First-principles data

a t-ZrO₂ (110) slab in vacuum (P42/nmc, 6 cation layers) (Miller indices referred to a 3.6 × 3.6 × 5.2 Å cell, 1 HCl adsorbed per 26 Å² surface cell on each side) was studied in r²SCAN on r²SCAN+rVV10 geometries (remark: not checked against measurements; the bare film is only metastable; it may have no barrier to the lower form; only metastable), where its energy of adsorption on the initially bare film, per HCl (negative when energetically favoured) equals -1.675 eV. a polar o-phase (Pca21) HfO₂ (001) film with 6 layers of metal ions and vacuum on both sides (polar axis c, with 2 × (O added as a peroxide) on each face per 26 Å² cell, faces named by its polarization as cut) was studied in LDA on r²SCAN+rVV10 geometries (remark: not checked against measurements; the film left that phase as it relaxed, and what it became depends on the search; rough, as the bare film leaves this phase), where its reaction energy per O added to the bare film as a peroxide from O₂ (negative if favourable) equals -0.098 eV.